Computed values

Q: What does HSE06 give for InGaZnO4 in R3m, rhombohedral?
A: The mean atomic volume is 11.7 A^3/atom.